Computed values

When Hf_Sn in tetragonal rutile SnO2 (charge 0, atom: Sn with 6 O at 2.05 to 2.07 Å, 3.7 Å from the defect) is calculated with r²SCAN ΔSCF (remark: such values missed their lab check, which had only other elements), the Sn 3d binding energy shift with respect to the pristine bulk is -0.01 eV, the initial-state Sn 3d binding-energy shift with respect to the pristine crystal is -0.02 eV and the ΔEB(Sn 3d) due to final-state effects (vs. the pristine host) is 0.01 eV.